Within r2SCAN+rVV10, Hf2S5SeTi (#8) is found to have an E_f of -1.73 eV atom⁻¹.
Within LDA, Cl3Sc (#148) (remark: doubtful: it includes the strain energy of another functional's geometry) is found to have an E_f of -2.36 eV atom⁻¹. When it is measured, the formation enthalpy is -925.1 kJ/mol (298 K).
Within PBEsol, Au4Pd2Ti (#12) is found to have an E_f of -0.35 eV atom⁻¹.
Within PBEsol, BPd6Zn2 (#225) is found to have an E_f of -0.41 eV atom⁻¹.
NbRu4Y3 (#123) was studied in PET-OMat-S (machine-learned potential), where its E_f equals -0.29 eV atom⁻¹.
Ru4Co4Au (I4/mmm) was studied in HSE06, where its E_f equals 0.67 eV atom⁻¹.
Within PBEsol, Ba2NiO4 (#139) is found to have an E_f of -1.95 eV atom⁻¹.
Ga2InSe2Te (#8) was studied in rev-vdW-DF2, where its E_f equals -0.43 eV atom⁻¹.
Within SevenNet-0 (machine-learned potential), CoLa4Sb2 (#65) (remark: doubtful: it relaxed to a cell whose proportions differ from the given one's by over 8%) is found to have an E_f of -0.70 eV atom⁻¹.
Within HSE06, MoS4Sn (#59) (remark: doubtful: it includes the strain energy of another functional's geometry) is found to have an E_f of -0.28 eV atom⁻¹.
Within HSE06, GaTe5Y6 (#12) (remark: doubtful: it includes the strain energy of another functional's geometry) is found to have an E_f of -1.48 eV atom⁻¹.
Ba4Sr3CaBi4 (I-42m) was studied in r²SCAN, where its E_f equals -0.88 eV atom⁻¹.
BaAu2SiSe4 (I222) was studied in r2SCAN-L (remark: doubtful: it includes the strain energy of another functional's geometry), where its E_f equals -0.82 eV atom⁻¹.
Within r²SCAN, In5P2As2Sb (Cm) is found to have an E_f of -0.34 eV atom⁻¹.
AuGa2InLa (#44) was studied in LDA (remark: doubtful: it includes the strain energy of another functional's geometry), where its E_f equals -0.64 eV atom⁻¹.
Within HSE06, Ti4CuSi4 (C2/m) (remark: doubtful: it includes the strain energy of another functional's geometry) is found to have an E_f of -0.73 eV atom⁻¹.